Task: estimate the DFT (PBEsol) result for the Mn_Ru defect (next to 3 Al, 1 Co, 7 Cu and 3 Ru) in rhombohedral Ru2CoCu4Al (R3m, no. 160) (1 in 8).
Answer: substitution energy -0.10 eV

Task: estimate the r2SCAN+rVV10 result for Sn substituting for Bi in Bi2O2Te (I4/mmm) (1 in 10) (remark: doubtful: it includes the strain energy of another functional's geometry).
Answer: substitution energy 0.21 eV